Calculated properties

[LAK on r²SCAN geometries] Ga₂O₃ (amorphous), O atom (bonded to 4 Ga; to 3 Ga without the defect; 2.76 Å from the defect) at an O vacancy (charge +2; the missing O was bonded to 3 Ga; nearest metals Ga at 1.7 Å, Ga at 2.0 Å, Ga at 2.0 Å, Ga at 3.0 Å and Ga at 3.5 Å) (remark: such values missed their lab check; a learned potential made the glass; includes a lasting rearrangement of the glass): C_Q (e²qQ/h) of ¹⁷O = -3.38 MHz
[harmonic transition-state theory on r²SCAN+rVV10//rev-vdW-DF2] reaction cyclo[C(CH3)(O)CHCHCHCH]* → (MeCp)* + O* on Ir(211) (remark: the same calculation in rev-vdW-DF2 missed its lab check on barriers): decadic logarithm of the forward rate coefficient in s⁻¹ at 200 °C = 1.3, decadic logarithm of the forward rate coefficient in s⁻¹ at 300 °C = 3.4, decadic logarithm of the forward rate coefficient in s⁻¹ at 400 °C = 4.9, log10 of the backward rate constant in site⁻¹ s⁻¹ at 300 °C and unit coverages = -5.7
[scalar-relativistic ωB97M-V] Ar + Ti system (two neutral atoms in free space), lowest electronic state found, head-on collision, by centre-of-mass energy (remark: not checked against measurements): minimum interatomic separation R_min in a collision at 1000 eV = 0.474 Å, minimum interatomic separation R_min in a collision at 3000 eV = 0.3104 Å
[DD-PBE0 on r²SCAN+rVV10 geometries] TiO₂ (rutile), (001) film clamped to the lattice of MoO2, space group I-4 (remark: not checked against measurements): calculated band gap = 3.68 eV
[PBEsol at r²SCAN's lattice] Cu2O (Pn-3m), interstitial H next to interstitial H, charge 0, C1 symmetry, local vibrational mode: the highest of 6 found about its light atoms, mainly a stretch of O-H (remark: the structure may be metastable in r2SCAN; the defect has a further local mode, which wasn't calculated): harmonic vibrational wavenumber = 3180 1/cm
[transition-state theory with Eckart tunneling on ωB97M-V//ωB97X-D3(BJ)] gas-phase abstraction Sc(MeCp)3 + H → Sc(cyclo[C(CH2)CHCHCHCH])(MeCp)2 + H2 (remark: not checked against measurements): decadic logarithm of the reaction rate constant in cm³ per molecule per second at 100 °C in the high-pressure limit = -14.7, decadic logarithm of the reaction rate constant in cm³ per molecule per second at 200 °C in the high-pressure limit = -13.9, decadic logarithm of the reaction rate constant in cm³ per molecule per second at 300 °C in the high-pressure limit = -13.4, decadic logarithm of the reaction rate constant in cm³ per molecule per second at 400 °C in the high-pressure limit = -13.0
[HSE06 ΔSCF on r²SCAN+rVV10 geometries] hydroxylated monoclinic HfO2(-111), with 2.3 terminal OH and 2.3 bridging OH per nm², Hf atom (in C13H17HfO; bonded to O and 10 C, and to O of the surface) of the adsorbed product of the step O-H* + Hf(MeCp)2Me(OMe) → O-Hf(MeCp)2(OMe)* + CH4, coverage 0.76 per nm² (remark: not checked against measurements; the product may have lower forms; less sure for a transition metal in a compound): core-level Hf 4f7/2 binding-energy shift (relative to Hf bonded to O and 11 C in gaseous Hf(MeCp)2Me(OMe)) = 0.64 eV
[optB86b-vdW] a 5-layer stack of BN in Ab Ca Bc Ab Ba stacking, sites lettered from the bottom, anions in capitals (remark: not checked against measurements): calculated band gap = 4.03 eV
[r²SCAN+rVV10 + spin-orbit coupling] Cl adatom on free-standing phosphorene (remark: such values missed their lab check): charge-state transition level (+/0) referenced to the VBM = -0.06 eV, charge-state transition level (+/0) under the CBM = 1.09 eV, ε(+1/0) − E_vac = -5.25 eV, charge-state transition level (0/−) referenced to the VBM = 0.86 eV, charge-state transition level (0/−) under the CBM = 0.17 eV, ε(0/-1) − E_vac = -4.34 eV
[r²SCAN+rVV10] bare Mo(110), C atom (bonded to 3 H and C) of intact adsorbed EtOH, coverage 0.89 per nm²: C-H bond distance = 1.09 Å, r(C-C) = 1.50 Å, vertical offset Δz from the highest non-H atom of the pre-adsorption surface = 3.9 Å
[RPBE] CoSi (P213), Mg on Si's site (remark: not checked against measurements): E_f − E_f,min for Mg sites, Co-rich limit bounded by zero native defect formation energy = 0.00 eV, E_f − E_f,min for Mg sites, Si-rich limit bounded by zero native defect formation energy = 0.53 eV, formation energy above that of the most favorable Mg site, for chemical potentials at the middle of their allowed range = 0.00 eV
[HSE06 ΔSCF] amorphous HfO₂ film on amorphous In₂O₃, In atom (bonded to 4 O at 2.07 to 2.42 Å and 1 N at 2.10 Å; bonded to the added N; 2.3 Å into the amorphous In2O3 from the interface) at an O vacancy with added NH (charge 0; 1.0 Å into the amorphous In2O3 from the interface) in a stack (remark: atoms' shifts narrowly missed their lab check; one small model of the interface): In 3d chemical shift relative to the same atom in the absence of the defect = -0.15 eV
[harmonic transition-state theory on r²SCAN+rVV10//rev-vdW-DF2] CHOH(a) → CH(a) + OH(a) at the Si-terminated MoSi₂(112) surface, tetragonal polymorph (remark: the same calculation in rev-vdW-DF2 missed its lab check on barriers; the surface itself rearranges): decadic logarithm of the forward rate coefficient in s⁻¹ at 200 °C = 6.6, decadic logarithm of the forward rate coefficient in s⁻¹ at 300 °C = 7.7, decadic logarithm of the forward rate coefficient in s⁻¹ at 400 °C = 8.4, log10 of the backward rate constant in site⁻¹ s⁻¹ at 300 °C and unit coverages = -11.2
[optB88-vdW//r²SCAN+rVV10] bare Ru(0001), reaction C2H5O* + H2 → EtOH + H* at a full inhibitor layer of ethanol (bound by EtOH → C2H5O* + ½ H2; 5.7 per nm²), 1.57 nm² cell (remark: r2SCAN+rVV10 missed its lab check on layers' densities and losses; a barrierless path may exist; a higher saddle may lie on the way): transition-state level, with the zero of energy at the separated reactants = 0.27 eV, largest step barrier relative to a minimum on the path = 1.11 eV
[(RPA+rSE)@PBEsol//r²SCAN+rVV10] rearranged form of amorphous SiO2 with OH, after adsorbing 2.8 HF per nm², reaction HF(g) → HF(surface, split or whole), 1.45 nm² cell (remark: not checked against measurements; a rebuilt layer, which a real surface needn't reach; one patch of a glass that a learned potential made): average reaction energy from zero to this coverage = -0.97 eV
[LAK on r²SCAN geometries] In-Ga-Zn oxide (amorphous, 1:4:1 metal atomic ratio), O atom (bonded to 1 In and 2 Ga; 3.71 Å from the defect) at interstitial H (charge -1; as H on metal; nearest metals Ga at 1.6 Å, Zn at 2.5 Å, Ga at 2.7 Å, In at 2.9 Å and In at 3.3 Å) (remark: such values missed their lab check; a learned potential made the glass; usually not the lowest form at this charge): C_Q (e²qQ/h) of ¹⁷O = 5.08 MHz